The (11-20) face of trigonal Ga4NP2As (space group P3m1, no. 156) (thickness t = 3.7 Å) was studied in PET-OMat-S (machine-learned potential), where its surface energy σ equals 0.26 J/m².

Within r2SCAN, the (100) face of tetragonal Ga4AlSb5 (space group I-4, no. 82) (thickness t = 14.5 Å) (remark: doubtful: it includes the strain energy of another functional's geometry) is found to have a surface energy σ of 0.79 J/m².

The (100) face of orthorhombic PbSn2S2Se (space group Cmc21, no. 36) (thickness t = 11.3 Å) was studied in PBEsol (remark: doubtful: the k-mesh, or the interpolation on it, may be too coarse), where its surface energy σ equals 0.15 J/m².

Within LDA, the (101) face of tetragonal MgZrN2 (space group I41/amd, no. 141) (thickness t = 16.0 Å) is found to have a surface energy σ of 1.80 J/m².

Within MACE-MPA-0+D3(BJ) (machine-learned potential), the (100) surface of CdHg2S3 (space group I-4m2) (8.3 Å film) is found to have a surface energy σ of 0.38 J/m².

Within SevenNet-0 (machine-learned potential), the (10-10) face of hexagonal ScTiNi (space group P-62m, no. 189) (thickness t = 14.5 Å) is found to have a surface energy σ of 1.79 J/m².

Within PBEsol, the (11-20) face of hexagonal YVN2 (space group P63/mmc, no. 194) (thickness t = 6.1 Å) is found to have a surface energy σ of 2.16 J/m².

Within r2SCAN, the (100) face of monoclinic MnPd10 (space group C2/m, no. 12) (thickness t = 13.4 Å) is found to have a surface energy σ of 1.80 J/m².

The (110) face of tetragonal Nb5Mo3 (space group P4/mmm, no. 123) (thickness t = 11.3 Å) was studied in r2SCAN, where its surface energy σ equals 2.58 J/m².

The (110) face of tetragonal Hf2VC3 (space group I4/mmm, no. 139) (thickness t = 9.0 Å) was studied in SCAN+rVV10 (remark: doubtful: it includes the strain energy of another functional's geometry), where its surface energy σ equals 1.65 J/m².

The (001) face of orthorhombic SrMg2Pt (space group Cmcm, no. 63) (thickness t = 4.1 Å) was studied in HSE06 (remark: doubtful: it includes the strain energy of another functional's geometry), where its surface energy σ equals 0.73 J/m².

Within r2SCAN, the (100) face of tetragonal Cd3Zn2SeTe4 (space group I-4m2, no. 119) (thickness t = 4.4 Å) is found to have a surface energy σ of 0.24 J/m².

The (100) face of tetragonal Pt4ZnAl3 (space group I4/mmm, no. 139) (thickness t = 10.0 Å) was studied in r2SCAN, where its surface energy σ equals 1.52 J/m².

Within PBEsol, the (110) face of tetragonal Hf2MnIr (space group P4/mmm, no. 123) (thickness t = 4.5 Å) is found to have a surface energy σ of 2.14 J/m².

Within HSE06, the (0001) face of hexagonal Hf3ZrIn3 (space group P63/m, no. 176) (thickness t = 7.5 Å) (remark: doubtful: it includes the strain energy of another functional's geometry) is found to have a surface energy σ of 1.37 J/m².

The (110) face of orthorhombic TiNbSi4 (space group F222, no. 22) (thickness t = 6.2 Å) was studied in PET-OMAD-S (machine-learned potential), where its surface energy σ equals 2.53 J/m².

The (001) face of mcbirneyite (copper(II) orthovanadate) (thickness t = 18.2 Å) was studied in PBEsol (remark: doubtful), where its surface energy σ equals 0.41 J/m².

Within optB88-vdW, the (100) surface of LaRuGe3 (space group I4mm) (8.8 Å film) (remark: doubtful: it includes the strain energy of another functional's geometry) is found to have a surface energy σ of 1.16 J/m².

Within EAM (force field), the (100) face of tetragonal PtPd3Ni4 (space group I4/mmm, no. 139) (thickness t = 3.8 Å) is found to have a surface energy σ of 1.87 J/m².

Within PBEsol, the (10-10) face of hexagonal Y3NiSn5 (space group P-62m, no. 189) (thickness t = 6.6 Å) is found to have a surface energy σ of 0.68 J/m².

The (010) face of monoclinic MgPt2Si2 (space group C2/m, no. 12) (thickness t = 6.8 Å) was studied in HSE06 (remark: doubtful: it includes the strain energy of another functional's geometry), where its surface energy σ equals 2.06 J/m².

The (110) face of cubic CoNiAs (space group F-43m, no. 216) (thickness t = 3.8 Å) was studied in PET-OMat-S (machine-learned potential), where its surface energy σ equals 1.31 J/m².

Within CHGNet 0.3.0+D3(BJ) (machine-learned potential), the (11-20) surface of RbFeO6I (space group P312) (7.5 Å film) is found to have a surface energy σ of 0.70 J/m².

The (100) face of tetragonal KNaLaNbO5 (space group P4/nmm, no. 129) (thickness t = 8.6 Å) was studied in r2SCAN+rVV10, where its surface energy σ equals 1.07 J/m².